With transition-state theory on r2SCAN-D4//PBE0-D3(BJ) with Lindemann falloff, we obtain for the gas-phase reaction AlH(CH3)Cl → Al(CH2)Cl + H2 (remark: the same calculation in ωB97M-V missed its lab check on main-group rates; the saddle lies below the separated products) a log10 of the rate constant in s⁻¹ (300 °C, in 100 Pa of N2) of -14.0.

With transition-state theory on r2SCAN+rVV10, we obtain for the reaction Si-O + HCl → Si-Cl + H-O of one molecule with one Si-O bond in organosilicate glass (SiCOH) with CH2 as a quarter of its bridges (modelled as Si32C16O48H32) (at one 1.63 Å bond picked for a low transition state, with the attacked Si bonded to 3 O and 1 C, and the leaving O to 2 Si at an angle of 130° to the bond) (remark: not checked against measurements; the glass is a bond-switching model; may be several orders of magnitude too high; rough, as the saddle's unstable mode wasn't resolved; the attacked bond doesn't fully break; no tunnelling or back reaction) a log10 of the rate constant in s⁻¹ (once the molecule is beside the bond, 25 °C) of -11.0 and a log10 of the rate per bond in s⁻¹ (in equilibrium with the gas at 1 bar, 25 °C) of -11.1.

Calculations on the reaction Si-H + CH3OH → Si-OCH3 + H2 of one molecule with one Si-H bond in hydrogenated amorphous silicon nitride (SiN:H) with 20% H (modelled as Si44N62H26) (at one 1.47 Å bond picked for a low transition state, with the attacked Si bonded to 1 H and 3 N, and the leaving H to 1 Si) with transition-state theory on r2SCAN+rVV10 (remark: not checked against measurements; the glass is a bond-switching model; may be several orders of magnitude too high; no tunnelling or back reaction) yield a log10 of the rate constant in s⁻¹ (once the molecule is beside the bond, 25 °C) of -18.1 and a log10 of the rate per bond in s⁻¹ (in equilibrium with the gas at 1 bar, 25 °C) of -18.1.

Calculations on the gas-phase reaction Al(N(CH3)2)2(hfac) → Al(CH3NCH2)(hfac) + HN(CH3)2 (hfac: hexafluoroacetylacetonate) with transition-state theory on CCSD(T)//PBE0-D3(BJ) with Lindemann falloff (remark: the same calculation in ωB97M-V missed its lab check on main-group rates; the saddle lies below the separated products) yield a log10 of the rate constant in s⁻¹ (300 °C, in 100 Pa of N2) of -8.6.

Calculations on N migration at W(110) (toward the bulk) (1.8 N atoms/nm², from its most stable site up to 2.15 Å deep to that 2.15 to 4.3 Å deep) with r2SCAN+rVV10 + harmonic transition-state theory on rescaled rev-vdW-DF2 geometries and vibrations yield a log10 of the rate constant in s⁻¹ (200 °C) of -7.6, a log10 of the rate constant in s⁻¹ (300 °C) of -4.0 and a log10 of the rate constant in s⁻¹ (400 °C) of -1.5.

With transition-state theory on PBE0-D3(BJ) with Lindemann falloff, we obtain for the gas-phase reaction SiCl3OCH(CH3)2 → CH3CHCH2 + SiCl3OH (remark: the same calculation in ωB97M-V missed its lab check on main-group rates) a log10 of the rate constant in s⁻¹ (300 °C, in 100 Pa of N2) of -6.0.

With RPBE + harmonic transition-state theory on rescaled rev-vdW-DF2 geometries and vibrations, we obtain for N migration at Ir(111) (toward the bulk) (1.7 N atoms/nm², from its most stable site on the surface to that up to 2.15 Å deep) a log10 of the rate constant in s⁻¹ (200 °C) of -9.3, a log10 of the rate constant in s⁻¹ (300 °C) of -5.4 and a log10 of the rate constant in s⁻¹ (400 °C) of -2.7.

With transition-state theory on r2SCAN+rVV10, we obtain for the reaction Ta-O + NH3 → Ta-NH2 + H-O of one molecule with one Ta-O bond in a-Ta2O5 (at one 2.04 Å bond picked for a low transition state, with the attacked Ta bonded to 6 O, and the leaving O to 2 Ta at an angle of 159° to the bond) (remark: not checked against measurements; a learned potential made the glass; other bonds change too; may be several orders of magnitude too high; the search is unsure in glasses with a metal; rough, as the saddle's unstable mode wasn't resolved; the attacked bond doesn't fully break; a higher saddle may lie on the way; no tunnelling or back reaction) a log10 of the rate constant in s⁻¹ (once the molecule is beside the bond, 25 °C) of 2.3.

Calculations on outward diffusion of H at the Ru/Si-terminated CsCl-type RuSi(110) surface (the most weakly bound atom of an adsorbed layer of 9.6 H atoms/nm² (7 per cell), with the others left on the surface, from its most stable site up to 2.15 Å deep to that on the surface, no tunneling) with r2SCAN+rVV10 + harmonic transition-state theory on rescaled rev-vdW-DF2 geometries and vibrations (remark: not checked against measurements) yield a log10 of the rate constant in s⁻¹ (200 °C) of 13.0, a log10 of the rate constant in s⁻¹ (300 °C) of 13.1 and a log10 of the rate constant in s⁻¹ (400 °C) of 13.1.

With transition-state theory on r2SCAN+rVV10, we obtain for the reaction Si-N + H2O → Si-OH + H-N of one molecule with one Si-N bond in amorphous Hf2Si2O5N2 (at one 1.69 Å bond picked as typical, with the attacked Si bonded to 2 O and 2 N, and the leaving N to 3 Si at angles of 120° and 151° to the bond) (remark: not checked against measurements; a learned potential made the glass; other bonds change too; may be several orders of magnitude too high; the search is unsure in glasses with a metal; includes the molecule's move from another atom, where it may react more easily; the attacked bond doesn't fully break; no tunnelling or back reaction) a log10 of the rate constant in s⁻¹ (once the molecule is beside the bond, 25 °C) of -37.5.

Calculations on out-diffusion of oxygen at the (110) face of rhodium (1.6 O atoms/nm², from its most stable site up to 2.15 Å deep to that on the surface) with RPBE + harmonic transition-state theory on rescaled rev-vdW-DF2 geometries and vibrations yield a log10 of the rate constant in s⁻¹ (200 °C) of 7.4, a log10 of the rate constant in s⁻¹ (300 °C) of 8.4 and a log10 of the rate constant in s⁻¹ (400 °C) of 9.1.

With transition-state theory on PBE0-D3(BJ) with Lindemann falloff, we obtain for the gas-phase reaction Hf(CH3)2Cp2 → Hf(cyclo[CCHCHCHCH])(CH3)Cp + CH4 (remark: the same calculation in ωB97M-V missed its lab check on main-group rates) a log10 of the rate constant in s⁻¹ (300 °C, in 100 Pa of N2) of -8.1.